formula; space group; case; functional; result
GdInIr; #157; palladium on the iridium site (Pd_{Ir}) (next to 6 Gd and 3 In), 1 in 9; DFT (r2SCAN); "average DOS within approximately ±0.4 eV of the Fermi level 0.626 states/eV per atom; spin polarization near E_F 8.67 %; total spin magnetic moment of the cell 65.12 μB; largest atomic spin magnetic moment 7.135 μB"
CdO6Sn5; #6; -; rev-vdW-DF2; average DOS within approximately ±0.4 eV of the Fermi level 0.090 states/eV per atom
IrPtSn4; #123; nickel on the iridium site (Ni_{Ir}), 1 in 4; DFT-PBEsol; average DOS within approximately ±0.4 eV of the Fermi level 0.324 states/eV per atom
Bi2SnZr6; #157; -; DFT (LDA); average DOS within approximately ±0.4 eV of the Fermi level 0.703 states/eV per atom